Calculated properties

We ran TPSS on tetragonal lead(II) titanate ((110) plane strained biaxially by -1%) and found that its theoretical direct gap Eg,dir is 2.179 eV.